| Compound | Case | Functional | Remark | Change in adsorbate binding energy from the clean surface (positive = weakened, negative = strengthened) [eV] |
|---|---|---|---|---|
| H2 on O-precovered Ru(10-15) (8.9 O/nm²) | slab area 1.35 × 10⁻¹⁴ cm² per cell | RPBE//rev-vdW-DF2 | the same calculation in rev-vdW-DF2 missed its lab check on clean surfaces; it may split as it lands; the search may have missed a lower arrangement of the layer | 0.48 |